First-principles data

We ran a collision-limit estimate on PBE0-D3(BJ) on the gas-phase reaction NbO(OMe)3 → NbO(OMe)2 + OMe (remark: not checked against measurements) and found that its upper bound on log10(k∞/s⁻¹) at 200 °C is -28.0, its upper bound on log10(k∞/s⁻¹) at 300 °C is -19.7 and its upper bound on log10(k∞/s⁻¹) at 400 °C is -13.9.
When tetrakis(dimethylamido)zirconium adsorbed on amorphous HfO2 with 6.7 OH per nm² (1.19 nm² cell, gas at 10 Pa) is calculated with transition-state theory on rev-vdW-DF2//r²SCAN+rVV10 (remark: not checked against measurements; one patch of a glass that a learned potential made), the common logarithm of the fraction of sites occupied by the intact molecule at equilibrium at 250 °C, disregarding reactions is -8.3.
We ran r2SCAN on In on Al's site at the I2 stacking fault on (0001) in AlN [P63mc] (net charge 0 e) and found that its QTAIM charge of In in the site adjacent to the fault plane is 1.52 e, its distance between indium and its closest atom, for In on the site nearest the fault plane is 2.096 Å, its Bader charge on In in the bulk-like region far from the fault is 1.56 e, its nearest-neighbor distance of In far from the fault is 2.093 Å and its relaxation volume at a bulk-like site far from the fault plane is 8.9 Å³.
When calcium- and hafnium-codoped wurtzite AlN, with 8.33% and 8.33% of cation sites occupied, respectively (zero stress, one Al40Ca4Hf4N48 SQS supercell, coherent switching path through the planar layered-hexagonal structure) is calculated with r²SCAN+rVV10, the average volume per cation in the transition-state structure is 21.23 Å³, the c/a ratio at the transition state is 1.274 and the theoretical bandgap (at the transition state) is 2.47 eV.
When a Si dangling bond (backed by three Si, a centre of the Pb family) near the interface of Si2N2O on (001) silicon (at a depth of 0.9 Å in the Si from interface 1) is calculated with HSE06 (remark: one site in one model; this method failed its lab check), the defect level (+1/0) above EV of silicon is 0.13 eV and the defect level (0/-1) above EV of silicon is 1.10 eV.
We ran r²SCAN-D4/SMD//B3LYP-D4 on Ga-O bond breaking by H3PO4(aq) in Ga2O3 modeled as a Ga(OH)2(H2O)-OGa(OH)2(H2O) cluster (with 3 more explicit water molecules and 1 mol dm⁻³ etchant, entering group attaches to the metal first, not the most favourable route found) (remark: this method missed its lab check; the metal has fewer neighbors than in many solids, so may react far more easily than its film; the metal may hold too few waters; ωB97M-V's barriers on metals are below measured ones; forms with a further bridge, which can be much lower, were left out) and found that its Gibbs free energy barrier at 25 °C (largest rise from the reactants or any preceding minimum) is 30.2 kJ/mol.
When a Pt atom (bonded to 1 O at 2.10 Å and 8 Pt at 2.70 to 2.98 Å; in the electrode's outer plane) in a stack of HfO2 (amorphous) between the (111) faces of two platinum electrodes is calculated with LAK ΔSCF on r²SCAN geometries (remark: atoms' shifts narrowly missed their lab check; one small model of the interface; the stack has a lower, rebuilt form), the Pt 4f binding energy shift relative to the average peak position in the electrode interior is 0.25 eV.
We ran r2SCAN on H in hcp Ru at the symmetric tilt grain boundary with boundary plane (11-23) and rotation axis [1-100] (solute swapped for a Ru atom 0.7 Å from the plane of the boundary, one per 0.83 nm² of boundary area) (remark: this method missed its lab check; the solute relaxes over 1 Å off that site) and found that its impurity segregation energy, bulk Ru interstitial site as zero (negative = exothermic segregation) is 1.03 eV.
We ran r²SCAN+rVV10 on a neutral P atom on Si's site in H-terminated Si(001)-(2×1) under −3.0% in-plane strain (2.22 nm² slab cell) (remark: this method missed its lab check) and found that its segregation energy from layer 9 to the surface layer, negative if favorable is 0.31 eV, its energy of the atom in the second layer relative to the ninth layer is 0.00 eV, its segregation energy from layer 9 to layer 3 (between dimer rows), negative if favorable is 0.28 eV, its segregation energy to the 3rd atomic layer from the 9th, under a dimer row (negative = energetically favored) is -0.10 eV, its ΔE_seg (L9 → L4, trough site between dimer rows), <0 favourable is 0.17 eV and its ΔE_seg (L9 → L4, sub-dimer-row site), <0 favourable is -0.08 eV.
When ring-C6 adsorbed on Si-terminated Mo3Si(110) (ring-C6: a ring of bare carbon atoms) is calculated with rev-vdW-DF2, the shortest C-Si distance (adsorbate C, surface Si) is 1.87 Å, the shortest C-Mo distance (adsorbate C, surface Mo) is 2.22 Å and the length of the longest C-C bond within the adsorbed species is 1.48 Å.
We ran B2GP-PLYP-D3(BJ)//ωB97X-D3(BJ) on the dissociative attachment process e + SiFI2 → F⁻ + SiI2 in the gas phase (remark: not checked against measurements) and found that its 0 K thermochemical threshold energy is 1.34 eV.
When the point defect Y_Si in zinc-blende Si0.5Ge0.5 (ordered alloy, total magnetic moment 0 μB for q = +1 and 1 μB for q = 0) is calculated with HISS (remark: from an extrapolated curve; such values missed their lab check), the E_rel (q = +1, from the q = 0 geometry) is 0.41 eV.
We ran RPBE//r²SCAN+rVV10 on the reaction BH* → B* + H* (decomposition of an adsorbed fragment; the group's H moves to a surface Ge atom that is bonded to its site) bridging neighbouring atoms of two dimers in one row (Ge and Ge) on Ge(001)-(2×1) with no spectator adsorbates around the reaction site (2.56 nm² slab cell) (remark: not checked against measurements; the surface rearranged as it relaxed) and found that its E_rxn to the product, at the best site located is 0.80 eV.
We ran CCSD(T)//ωB97X-D3(BJ) on the gas-phase electron-impact dissociative ionization e + Si(SiCl3)Cl2 → SiCl2⁺ + SiCl3 + 2e (remark: not checked against measurements) and found that its 0 K thermochemical threshold energy is 11.16 eV.
We ran harmonic transition-state theory on rev-vdW-DF2 on the dissociation of adsorbed CH2C(O)O into adsorbed CHC(O)O and H on Mo(110) (remark: this method missed its lab check on barriers) and found that its log10 of the rate constant of the forward reaction in s⁻¹ at 200 °C is 3.8, its log10 of the rate constant of the forward reaction in s⁻¹ at 300 °C is 5.6, its log10 of the rate constant of the forward reaction in s⁻¹ at 400 °C is 6.8 and its 300 °C reverse rate constant per site at unit coverages, log10(k/s⁻¹) is 3.9.
When C trapped at a vacancy of Sc in ScAl3 [Pm-3m] (C coordinated by 4 Al and 1 Sc, vacancy formation energy included, C from CH4 releasing H2, removed Sc referenced to elemental Sc) is calculated with r²SCAN+rVV10 on rescaled r²SCAN geometries (remark: not checked against measurements; a site further from the vacancy may bind it more), the heat of solution without zero-point correction is 4.88 eV and the solution energy E_sol with r²SCAN ZPE is 4.32 eV.
We ran harmonic transition-state theory on optB88-vdW//rev-vdW-DF2 on the reaction CHCHCCH* → CHCHC* + CH* on Al-terminated θ-CuAl2(001) (remark: the same calculation in rev-vdW-DF2 missed its lab check on barriers) and found that its log10 of the rate constant of the forward reaction in s⁻¹ at 200 °C is 0.4, its log10 of the rate constant of the forward reaction in s⁻¹ at 300 °C is 2.5, its log10 of the rate constant of the forward reaction in s⁻¹ at 400 °C is 4.0 and its 300 °C reverse rate constant per site at unit coverages, log10(k/s⁻¹) is -2.1.
We ran ωB97M-V//r²SCAN+rVV10 on the reaction H* → H(g) (desorption of a radical) at a surface N adatom on N-adatom 2×2 surface of GaN(0001), covered with H (1.05 nm² slab cell) (remark: not checked against measurements) and found that its desorption energy is 5.14 eV.
When SiF4 adsorbed on a bare Cu2O(111) slab (undissociated, 0.81 molecules/nm²) is calculated with r²SCAN+rVV10 (remark: distant slab atoms move, so it may depend on the cell's size; the surface is metastable, as it has a lower form), the net QTAIM charge of the adsorbate is 0.02 e and the adsorption-induced vacuum level shift is 0.40 eV.
When the gas-phase reaction MoH2Cp2 + cyclo[OSiH2OSiH2OSiH2OSiH2] → MoH(OSiH2OSiH2OSiH2OSiH3)Cp2 (second reactant: a molecular model of a siloxane ring of four Si; surface modeled: silica) is calculated with r²SCAN-D4//ωB97X-D3(BJ) (remark: not checked against measurements), the enthalpy change of the reaction at 298 K is 89.2 kJ/mol.
When an N atom (in C6H19AlN3; bonded to H, 2 C and Al; donating an H bond to O) of reacted Al(NMe2)3 (turned into C6H19AlN3 (with H from the slab, on Al and O)) on amorphous Al2O3 with 7.2 OH groups/nm² (surface coverage 0.90 nm⁻²) is calculated with r²SCAN+rVV10 (remark: one small patch, and a learned potential made the glass; the surface is metastable, as it has a lower form; other products may be lower), the d_N-H is 1.04 Å, the shortest N–C bond is 1.47 Å, the N-C bond length (max) is 1.48 Å, the d_N-Al is 1.99 Å, the H-to-acceptor separation in the H bond donated to oxygen is 1.70 Å and the height h above the top non-H atom of the adsorbate-free slab is 1.5 Å.
We ran r²SCAN + T-matrix and Boltzmann transport on the point defect Mg_i in C [Fd-3m] (uncharged defects, concentration 1×10^20 cm^-3) (remark: this method missed its lab check) and found that its κ_lat at 300 K with defect-induced IFC changes alone (defect mass set to zero) is 524 W/(m K).
When the band of the umbrella of CH3 bonded to Si (one mode per cell) at the reacting site after the step O-H* + SiMe2(NMe2)2 → O-SiMe(NMe2)2* + CH4 on amorphous SiO2 with 4.1 OH/nm² (lateral cell size 1.5 nm²) is calculated with rev-vdW-DF2 (remark: not checked against measurements; one small patch, and a learned potential made the glass; the product may have lower forms), the IR band intensity per simulation cell (electric field along the surface normal) is 17 km/mol.
We ran r2SCAN on an In atom (bonded to 5 O; to 6 O without the defect; 2.36 Å from the defect) at an O vacancy holding one H (charge -1; as H on metal; the missing O was bonded to 3 In; nearest metals In at 1.5 Å, In at 2.1 Å, In at 2.4 Å, Zn at 2.4 Å and In at 3.6 Å) in amorphous In-Zn oxide (In:Zn = 2:1) (remark: not checked against measurements; a learned potential made the glass; it may ionize in a larger cell; metals trap two of the electrons, and in HSE06 such forms are almost never as stable as charge +1; includes a lasting rearrangement of the glass; without the cell's charged background, about 0.2 eV higher per unit of positive charge; with the core hole its sign may differ) and found that its In 1s XPS binding energy shift (initial-state approximation) referenced to the mean of all In sites in the defect-free film is 0.43 eV and its initial-state In 1s core-level shift (CLS) from the same atom's binding energy in the pristine structure is 0.74 eV.